| Formula | Space group | System | Method | Result |
|---|---|---|---|---|
| TaCs2OBr5 | I4mm | at p = 4.5 GPa | PET-MAD-S 1.6 (machine-learned potential) | volume 27.9 Å³/atom |
| GaCu2AuSc4 | R-3m | - | vdW-DF | computed band gap 0.00 eV |